Calculated properties

Within PBEsol, CsInI2 in P-3m1 is found to have a computed band gap of 2.24 eV.

Within r2SCAN, a Ga<sub>Te</sub><sup>0</sup> center in a sheet of GaTe (gallium telluride) (supercell size: 36 atoms) (remark: doubtful) is found to have a net spin moment of the cell of 1 μB.

A v<sub>S</sub><sup>0</sup> center (next to 3 Mo) in MoTaS<sub>4</sub> in P-6m2, No. 187 (supercell size: 24 atoms) was studied in PBE+D3(BJ), where its mean outward shift of the defect site's first shell of neighbours equals -0.018 Å and its largest shift of a host atom equals 0.061 Å.

A v<sub>Si</sub><sup>0</sup> center (site 1 of 5) in Ge<sub>3</sub>Si<sub>5</sub> in Cm, No. 8 (Si-rich environment, 32 atoms per supercell) was studied in PBEsol, where its formation energy equals 3.36 eV.

An As<sub>S</sub> center (next to 3 Mo) in NbMoS<sub>2</sub>Se<sub>2</sub> in P3m1, No. 156 (biaxial ε<sub>∥</sub> = -0.8% on (0001), doping level 1/8) was studied in GFN1-xTB (tight binding), where its density of states within about 0.4 eV of the Fermi level equals 0.655 states/eV per atom.

CdZn<sub>3</sub>S<sub>3</sub>Se in P3m1, No. 156 (ε<sub>biaxial</sub> = +3%, strain plane (0001) in the ordered-cell basis) was studied in HSE06@PBE, where its computed widest gap near the Fermi level equals 2.401 eV and its computed gap between filled and empty levels equals 2.401 eV.

A Cl<sub>O</sub> center (site 1 of 2) in ScBi<sub>2</sub>FeO<sub>6</sub> in R3, No. 146 (16.7% Cl substitution) was studied in PBEsol (remark: not the ground state), where its net spin moment of the cell equals 4.009 μB and its largest spin moment on one atom equals 3.172 μB.

Within r2SCAN, the PbSnS<sub>2</sub>(010) surface in Amm2, No. 38 (10.2 Å thick film) is found to have a mean distance to the nearest neighbour of 2.585 Å, a distance between the film's outermost nuclei of 8.204 Å and a shortest distance between two atoms of 2.417 Å.